{"formula": "Ba2SnS4", "sg": "Ama2", "xc": "DD-r²SCANH", "calculated Eg^dir [eV]": 4.339}
{"formula": "Hg₂AsI₂", "sg": "No. 2", "case": "at a pressure of 8 GPa", "xc": "rVV10", "softest optical mode frequency at q = 0 (negative if unstable) [1/cm]": 26.28}
{"formula": "Al₃GaN₃P", "sg": "No. 38", "case": "at a pressure of 6 GPa", "xc": "HSE12s", "calculated band-gap energy [eV]": 0.29}
{"formula": "niobium", "sg": "No. 229", "case": "[001] axis strained by +1.5%, remaining dimensions unchanged", "xc": "GFN1-xTB (tight binding)", "strain energy [meV per atom]": 2.647, "σ_uniaxial (tensile > 0) [GPa]": 2.053}
{"formula": "Mg-V-Rh compound MgV₂Rh₃", "sg": "No. 123", "case": "using the MgTi₂Rh₃ cell parameters", "xc": "HISS", "net spin moment [μB/atom]": 0.61}
{"formula": "gold aluminum sulfide (AuAlS₂)", "sg": "No. 166", "xc": "r2SCAN", "hole effective mass mh* harmonically averaged over directions [mₑ]": 0.624}
{"formula": "Zr4V3CrGe4", "sg": "C2/m", "case": "at 15 GPa", "xc": "PBEsol", "remark": "without LO-TO splitting", "highest optical phonon frequency at Γ [1/cm]": 356}
{"formula": "Co-Ni-Cu-Sn compound Co₂NiCu₃Sn₆", "sg": "No. 148", "case": "at a pressure of 4 GPa", "xc": "PET-OMAD-S (machine-learned potential)", "softest optical mode frequency at q = 0 (negative if unstable) [1/cm]": 79.37}
{"formula": "Pd-Au compound PdAu₃", "sg": "No. 139", "xc": "PBEsol", "softest optical mode frequency at q = 0 (negative if unstable) [1/cm]": 95.91, "ρph(300 K) in the ab plane [μΩ·cm]": 2.128, "phonon-limited resistivity along the c axis at 300 K [μΩ·cm]": 1.957, "electron-phonon coupling strength λ": 0.106, "conduction-electron mean free path at 300 K [nm]": 49.78}
{"formula": "Be-Ir-Al compound Be₄IrAl", "sg": "No. 216", "xc": "B3PW91", "calculated Eg^dir [eV]": 1.836}
{"formula": "Bi₂AuAgCaBa", "sg": "No. 12", "xc": "PBEsol", "volume per atom [A^3/atom]": 28.4}
{"formula": "η-Ti₃N₂", "xc": "HISS", "elastic stiffness c33 [GPa]": 525.5, "elastic stiffness c44 [GPa]": 155.1, "νH": 0.213, "polycrystalline P-wave velocity [km/s]": 9.722, "vt (polycrystal) [km/s]": 5.872, "Debye temperature from elastic constants [K]": 873.5}
{"formula": "Ga₂At₃", "sg": "No. 141", "case": "+0.75% biaxial strain parallel to (110)", "xc": "r2SCAN", "volume per atom [A^3/atom]": 38.2}
{"formula": "Sc2TiS4", "sg": "Cmmm", "xc": "MACE-MPA-0 (machine-learned potential)", "B0 [GPa]": 74}
{"formula": "manganese aluminum", "sg": "No. 123", "case": "at a pressure of 15 GPa", "xc": "HISS", "calculated band-gap energy [eV]": 0.00}
{"formula": "Zn₂Ba₂Sb₂O", "sg": "No. 194", "case": "using the Sr₂Zn₂Sb₂O cell parameters", "xc": "AM05", "calculated Eg^dir [eV]": 1.027}
{"formula": "ZnCd₅STe₅", "sg": "No. 156", "xc": "r2SCAN", "softest optical mode frequency at q = 0 (negative if unstable) [1/cm]": 19.25, "average κL at 300 K [W m-1 K-1]": 3.351, "phonon thermal conductivity κph in the plane normal to c at 300 K [W m-1 K-1]": 3.662, "κl,avg (300 K, no isotope scattering) [W m-1 K-1]": 3.392}
{"formula": "SrScAs", "sg": "P4/nmm", "xc": "HSE06", "B0 [GPa]": 24}
{"formula": "B₃N₂As", "sg": "No. 155", "xc": "GFN1-xTB (tight binding)", "remark": "doubtful: it relaxed to a cell whose proportions differ from the given one's by over 8%", "calculated Eg^dir [eV]": 1.760}
{"formula": "iridium germanide (Ir₃Ge)", "sg": "No. 140", "xc": "PET-OMAD-S (machine-learned potential)", "remark": "without LO-TO splitting", "highest optical phonon frequency at Γ [1/cm]": 287}
{"formula": "In₃ZnAsTe₄", "sg": "No. 1", "case": "using the ZnIn₃AsSe₄ cell parameters", "xc": "HSE06", "calculated band-gap energy [eV]": 1.68}
{"formula": "YAgCuSi2", "sg": "I-4m2", "xc": "PET-OMAD-S (machine-learned potential)", "B0 [GPa]": 110}
{"formula": "Sb₃GaSe₂S₂Te₂", "sg": "No. 8", "xc": "HSE06+D3(BJ)", "calculated Eg^dir [eV]": 1.114}
{"formula": "In-Au-Cu-Sn compound InAuCu₂Sn₈", "sg": "No. 139", "xc": "HSE06", "D(E) averaged from about 0.4 eV below to about 0.4 eV above EF [states/eV per atom]": 0.380}